DFT results

When an O atom (neighbours Ga at 1.90 Å (which has 5 O), Zn at 1.93 Å (4 O), Zn at 1.97 Å (5 O), In at 2.64 Å (5 O); 2.66 Å from the defect) at an O vacancy (charge +2; the missing O was bonded to 2 In, 1 Ga and 1 Zn; nearest metals In at 2.4 Å, In at 2.5 Å, Ga at 2.6 Å, Zn at 2.9 Å and Zn at 3.0 Å) in amorphous phase of In-Ga-Zn-O with 3:2:1 cation stoichiometry is calculated with r2SCAN with a full core hole (remark: such values missed their lab check; a learned potential made the glass), the O K-edge XANES onset shift (same atom, with defect minus without) is -0.49 eV and the shift of the intensity-weighted mean energy of the O K-edge absorption vs. the same atom with the defect absent is -0.06 eV.
When an O atom (neighbours Zn at 1.94 Å (which has 4 O), Ga at 1.99 Å (4 O), In at 2.10 Å (4 O), Zn at 2.11 Å (5 O); 2.41 Å from the defect) at an O vacancy (charge +2; the missing O was bonded to 1 In, 1 Ga and 1 Zn; nearest metals Zn at 2.5 Å, In at 2.8 Å, Ga at 2.9 Å, Ga at 3.2 Å and Zn at 3.3 Å) in amorphous In-Ga-Zn oxide (In:Ga:Zn = 1:2:1) is calculated with r2SCAN with a full core hole (remark: such values missed their lab check; a learned potential made the glass), the O K-edge XANES onset shift (same atom, with defect minus without) is -0.19 eV and the shift of the intensity-weighted mean energy of the O K-edge absorption vs. the same atom with the defect absent is -0.15 eV.
We ran r2SCAN with half a core hole on an O atom (neighbours Zn at 1.90 Å (which has 2 O), Zn at 1.96 Å (4 O), Zn at 2.03 Å (5 O), Zn at 2.08 Å (4 O); 2.83 Å from the defect) at an O vacancy (charge 0; the missing O was bonded to 1 In and 2 Zn; nearest metals Zn at 1.2 Å, In at 1.8 Å, Zn at 2.5 Å, Zn at 3.3 Å and Zn at 3.3 Å) in amorphous phase of In-Ga-Zn-O with 2:1:3 cation stoichiometry (remark: such values missed their lab check; a learned potential made the glass) and found that its O K-edge XANES onset shift (same atom, with defect minus without) is -0.55 eV and its shift of the intensity-weighted mean energy of the O K-edge absorption vs. the same atom with the defect absent is -0.09 eV.
We ran r2SCAN with a full core hole on an O atom (of a hydroxyl; neighbours Zn at 1.95 Å (which has 4 O), Zn at 1.97 Å (4 O), Zn at 2.03 Å (4 O); H at 1.028 Å; 1.03 Å from the defect) at interstitial H (charge +1; as a hydroxyl; nearest metals Zn at 2.3 Å, Zn at 2.4 Å, Zn at 2.6 Å, Zn at 2.6 Å and Zn at 2.6 Å) in amorphous In-Zn oxide (In:Zn = 1:2) (remark: such values missed their lab check; a learned potential made the glass) and found that its O K-edge XANES onset shift (same atom, with defect minus without) is 2.14 eV and its shift of the intensity-weighted mean energy of the O K-edge absorption vs. the same atom with the defect absent is 1.21 eV.
We ran r2SCAN with a full core hole on an O atom (neighbours Ga at 1.86 Å (which has 4 O), Zn at 2.01 Å (3 O), Zn at 2.04 Å (4 O), In at 2.56 Å (6 O); 2.45 Å from the defect) at an O vacancy (charge +2; the missing O was bonded to 2 Ga and 2 Zn; nearest metals Zn at 2.1 Å, Ga at 2.3 Å, Ga at 2.4 Å, Zn at 2.4 Å and Ga at 2.9 Å) in amorphous InGaZnO4 of low density (5.53 g/cm³) (remark: such values missed their lab check; a learned potential made the glass) and found that its O K-edge XANES onset shift (same atom, with defect minus without) is -0.56 eV and its shift of the intensity-weighted mean energy of the O K-edge absorption vs. the same atom with the defect absent is -0.14 eV.
We ran r2SCAN with half a core hole on an O atom (neighbours Zn at 1.89 Å (which has 4 O), Zn at 1.96 Å (4 O), In at 2.14 Å (5 O); 2.31 Å from the defect) at an O vacancy (charge +2; the missing O was bonded to 2 In and 2 Zn; nearest metals Zn at 2.3 Å, In at 2.3 Å, In at 2.3 Å, Zn at 2.8 Å and Zn at 3.2 Å) in amorphous phase of In-Ga-Zn-O with 1:1:2 cation stoichiometry (remark: such values missed their lab check; a learned potential made the glass) and found that its O K-edge XANES onset shift (same atom, with defect minus without) is -0.59 eV and its shift of the intensity-weighted mean energy of the O K-edge absorption vs. the same atom with the defect absent is -0.11 eV.
We ran r2SCAN with half a core hole on an O atom (neighbours Ga at 1.86 Å (which has 4 O), Ga at 1.89 Å (4 O), Zn at 1.99 Å (4 O); 2.47 Å from the defect) at an O vacancy (charge +2; the missing O was bonded to 2 Ga and 1 Zn; nearest metals Zn at 2.1 Å, Ga at 2.4 Å, Ga at 2.6 Å, Ga at 2.9 Å and Ga at 3.2 Å) in a-Ga-Zn-O (cation ratio Ga:Zn = 5:1) (remark: such values missed their lab check; a learned potential made the glass) and found that its O K-edge XANES onset shift (same atom, with defect minus without) is -0.10 eV and its shift of the intensity-weighted mean energy of the O K-edge absorption vs. the same atom with the defect absent is -0.40 eV.
When an O atom (of a hydroxyl; neighbours Ga at 2.04 Å (which has 6 O), In at 2.32 Å (5 O), In at 2.39 Å (6 O); H at 0.971 Å; 0.97 Å from the defect) at interstitial H (charge +1; as a hydroxyl; nearest metals Ga at 2.4 Å, In at 2.6 Å, Ga at 2.9 Å, In at 2.9 Å and In at 3.1 Å) in amorphous In-Ga oxide (In:Ga = 2:1) is calculated with r2SCAN with half a core hole (remark: such values missed their lab check; a learned potential made the glass), the O K-edge XANES onset shift (same atom, with defect minus without) is 2.36 eV and the shift of the intensity-weighted mean energy of the O K-edge absorption vs. the same atom with the defect absent is 1.21 eV.
When an O atom (of a hydroxyl; neighbours Zn at 2.01 Å (which has 4 O), In at 2.10 Å (5 O), In at 2.54 Å (6 O); H at 0.997 Å; 1.0 Å from the defect) at interstitial H (charge +1; as a hydroxyl; nearest metals Zn at 2.3 Å, Zn at 2.5 Å, In at 2.8 Å, In at 2.8 Å and In at 3.0 Å) in a-In-Zn-O (cation ratio In:Zn = 1:3) is calculated with r2SCAN with half a core hole (remark: such values missed their lab check; a learned potential made the glass; includes a lasting rearrangement of the glass), the O K-edge XANES onset shift (same atom, with defect minus without) is 1.53 eV and the shift of the intensity-weighted mean energy of the O K-edge absorption vs. the same atom with the defect absent is 1.65 eV.
When an O atom (neighbours Ga at 1.81 Å (which has 4 O), Ga at 1.84 Å (4 O), Zn at 2.11 Å (4 O); 3.52 Å from the defect) at an O vacancy (charge +2; the missing O was bonded to 2 Ga and 1 Zn; nearest metals Zn at 2.5 Å, Ga at 2.9 Å, Ga at 2.9 Å, Zn at 2.9 Å and Ga at 3.1 Å) in amorphous Ga-Zn oxide (Ga:Zn = 1:1) is calculated with LAK with a full core hole on r2SCAN geometries (remark: such values missed their lab check; a learned potential made the glass; includes a lasting rearrangement of the glass), the O K-edge XANES onset shift (same atom, with defect minus without) is -1.00 eV and the shift of the intensity-weighted mean energy of the O K-edge absorption vs. the same atom with the defect absent is -0.33 eV.
We ran r2SCAN with a full core hole on an O atom (neighbours Ga at 1.85 Å (which has 4 O), Ga at 1.85 Å (4 O), Ga at 1.97 Å (5 O); 2.5 Å from the defect) at an O vacancy (charge 0; the missing O was bonded to 3 Ga; nearest metals Ga at 1.5 Å, Ga at 2.0 Å, Ga at 2.1 Å, In at 3.5 Å and Ga at 3.7 Å) in a-In-Ga-O (cation ratio In:Ga = 1:5) (remark: such values missed their lab check; a learned potential made the glass) and found that its O K-edge XANES onset shift (same atom, with defect minus without) is 0.00 eV and its shift of the intensity-weighted mean energy of the O K-edge absorption vs. the same atom with the defect absent is -0.07 eV.
When an O atom (neighbours Zn at 1.95 Å (which has 4 O), Zn at 1.98 Å (3 O), Ga at 2.00 Å (4 O), Zn at 2.10 Å (4 O); 2.28 Å from the defect) at an O vacancy (charge 0; the missing O was bonded to 2 Ga and 2 Zn; nearest metals Ga at 1.5 Å, Zn at 1.5 Å, Ga at 1.9 Å, Zn at 2.9 Å and Ga at 3.5 Å) in a-Ga-Zn-O (cation ratio Ga:Zn = 1:2) is calculated with r2SCAN with half a core hole (remark: such values missed their lab check; a learned potential made the glass), the O K-edge XANES onset shift (same atom, with defect minus without) is -0.42 eV and the shift of the intensity-weighted mean energy of the O K-edge absorption vs. the same atom with the defect absent is -0.18 eV.